DFT results

| compound | case | theory | remark | ³¹P Fermi contact hyperfine constant [MHz] | dipolar ³¹P hyperfine coupling T (A∥ = A_iso + 2T) [MHz] |
|---|---|---|---|---|---|
| InP | V_P–N_P pair, charge 0, spin 1/2, about C1 symmetry, nucleus: P with 4 In at 2.54 to 2.58 Å, 6.64 Å from the atom with the most spin | HSE06 hybrid DFT | this charge is never the stable one; the isotropic part lacks core polarization | 69.7 | 7.19 |